Computed values

crystal & space group & functional & remark & result & lab value \\
\hline
NaGaO2 & Pna21 & DFT-r2SCAN & - & spontaneous polarisation 74.1 μC/cm²; switching barrier upper bound 83.7 meV/atom; polar well depth upper bound 83.7 meV/atom; ideal switching field upper bound 31.1 MV/cm; non-polar reference's energy above the crystal 83.7 meV/atom & - \\
Rb2FeI4 & P21 & r²SCAN+U+rVV10 & - & spontaneous polarisation 2.6 μC/cm²; switching barrier upper bound 0.7 meV/atom & - \\
BiMg$_2$SbO$_6$ & R3 & DFT-r2SCAN & - & spontaneous polarisation 81.2 μC/cm²; switching barrier upper bound 112 meV/atom; polar well depth upper bound 53.2 meV/atom; ideal switching field upper bound 60.2 MV/cm; non-polar reference's energy above the crystal 53.2 meV/atom & - \\
orthorhombic La$_2$Ti$_2$O$_7$ & Cmc2$_1$ & DFT-r2SCAN & - & spontaneous polarisation 39.9 μC/cm²; switching barrier upper bound 16.4 meV/atom; polar well depth upper bound 16.4 meV/atom; ideal switching field upper bound 8.0 MV/cm; non-polar reference's energy above the crystal 16.4 meV/atom & La2Ti2O7 (P21): spontaneous polarisation 5 μC/cm² (single crystal, 298 K, loop not fully saturated, D-E hysteresis loop) \\
YSnF$_7$ & P2$_1$ & DFT-r2SCAN & - & spontaneous polarisation 0.4 μC/cm²; switching barrier upper bound 0.4 meV/atom; polar well depth upper bound 0.4 meV/atom; non-polar reference's energy above the crystal 0.4 meV/atom & - \\
Y2ScVO6 & R3 & r²SCAN+U & - & spontaneous polarisation 67.2 μC/cm²; switching barrier upper bound 40.3 meV/atom & - \\
CaZnO$_2$ & Pna2$_1$ & DFT-r2SCAN & - & spontaneous polarisation 51.4 μC/cm²; switching barrier upper bound 20.3 meV/atom; polar well depth upper bound -6.9 meV/atom; ideal switching field upper bound 7.1 MV/cm; non-polar reference's energy above the crystal 20.3 meV/atom & - \\
Zn2TaN3 & Cmc21 & DFT-r2SCAN & - & spontaneous polarisation 121 μC/cm²; switching barrier upper bound 97.1 meV/atom; polar well depth upper bound 97.1 meV/atom; ideal switching field upper bound 29.8 MV/cm; non-polar reference's energy above the crystal 97.1 meV/atom & - \\
ordered Mg$_{0.2}$Zn$_{0.8}$S & P3m1 & DFT-r2SCAN & - & spontaneous polarisation 62.5 μC/cm²; switching barrier upper bound 154 meV/atom; polar well depth upper bound 154 meV/atom; ideal switching field upper bound 48.0 MV/cm; non-polar reference's energy above the crystal 154 meV/atom & - \\
CsMnPO$_3$F$_3$ & P2$_1$ & r²SCAN+U & - & spontaneous polarisation 1.1 μC/cm²; switching barrier upper bound 6.6 meV/atom & - \\
Mg3HgSe4 & Pmn21 & r²SCAN+rVV10 & - & spontaneous polarisation 50.9 μC/cm²; switching barrier upper bound 79.1 meV/atom; polar well depth upper bound 79.1 meV/atom; ideal switching field upper bound 26.3 MV/cm; non-polar reference's energy above the crystal 79.1 meV/atom & - \\
4H-SnSe$_2$ & - & r²SCAN+rVV10 & - & spontaneous polarisation 0.0 μC/cm²; switching barrier upper bound 6.9 meV/atom; polar well depth upper bound 6.9 meV/atom; non-polar reference's energy above the crystal 6.9 meV/atom & - \\
La$_3$WO$_6$(BO$_3$) & P6$_3$ & DFT-r2SCAN & - & spontaneous polarisation 37.5 μC/cm²; switching barrier upper bound 19.3 meV/atom; polar well depth upper bound 19.3 meV/atom; ideal switching field upper bound 11.4 MV/cm; non-polar reference's energy above the crystal 19.3 meV/atom & - \\
Ba$_2$VO$_4$ & P2$_1$/c & r²SCAN+U & - & spontaneous polarisation 0.0 μC/cm² & - \\
NaCdPO$_4$ & Pnma & DFT-r2SCAN & - & spontaneous polarisation 0.0 μC/cm² & - \\
Sr6Nb2O11 & P1 & DFT-r2SCAN & - & spontaneous polarisation 9.4 μC/cm²; switching barrier upper bound 35.9 meV/atom; polar well depth upper bound -2.3 meV/atom; ideal switching field upper bound 153 MV/cm; non-polar reference's energy above the crystal -2.3 meV/atom & - \\
KPrGeSe4 & P21 & r²SCAN+rVV10 & 4f levels left out & spontaneous polarisation 9.3 μC/cm²; switching barrier upper bound 7.2 meV/atom; polar well depth upper bound 7.2 meV/atom; ideal switching field upper bound 6.6 MV/cm; non-polar reference's energy above the crystal 7.2 meV/atom & - \\
NaZn(OH)$_3$ & P4$_2$bc & DFT-r2SCAN & - & spontaneous polarisation 45.3 μC/cm²; switching barrier upper bound 53.2 meV/atom; polar well depth upper bound 53.2 meV/atom; ideal switching field upper bound 31.0 MV/cm; non-polar reference's energy above the crystal 53.2 meV/atom & - \\
h-MnInO$_3$ & P6$_3$cm & r²SCAN+U & - & spontaneous polarisation 3.4 μC/cm²; switching barrier upper bound 7.1 meV/atom & - \\
BrCl & Cmcm & r²SCAN+rVV10 & - & spontaneous polarisation 0.0 μC/cm² & - \\
SrAl$_2$O$_4$ & P6$_3$ & DFT-r2SCAN & - & spontaneous polarisation 4.3 μC/cm²; switching barrier upper bound 3.0 meV/atom; polar well depth upper bound 3.0 meV/atom; ideal switching field upper bound 12.4 MV/cm; non-polar reference's energy above the crystal 3.0 meV/atom & - \\
Ba$_5$P$_2$O$_2$ & Ima2 & r²SCAN+rVV10 & - & spontaneous polarisation 19.6 μC/cm²; switching barrier upper bound 32.8 meV/atom; polar well depth upper bound 32.8 meV/atom; ideal switching field upper bound 13.7 MV/cm; non-polar reference's energy above the crystal 32.8 meV/atom & - \\
SnTa2O6 & C2/c & DFT-r2SCAN & - & spontaneous polarisation 0.0 μC/cm² & - \\
Rb3SmP2S8 & P21 & r²SCAN+rVV10 & 4f levels left out & spontaneous polarisation 5.0 μC/cm²; switching barrier upper bound 4.4 meV/atom; polar well depth upper bound 4.4 meV/atom; ideal switching field upper bound 8.4 MV/cm; non-polar reference's energy above the crystal 4.4 meV/atom & - \\